Computed values

BaF5Sc (Immm) by r2SCAN -> hole mass (along c) 7.2 m_e, hole mass (along a) 7.4 m_e
Ba2Cr4GeSe10 (P-1) by r2SCAN+rVV10 -> hole mass (at 16° from [1−10]) 0.46 m_e, hole mass (at 20° from a) 1.2 m_e, hole mass (normal to the ab plane) 24 m_e